Computed values

Task: estimate the HSE06+D3(BJ) result for a neutral S-on-Se antisite (SSe) (site 1 of 6) in In3Ga5Se6S2 (P3m1) (periodic cell with 48 atoms).
Answer: calculated largest spacing between adjacent energy levels near the Fermi level 1.337 eV and calculated energy gap between occupied and unoccupied states 1.337 eV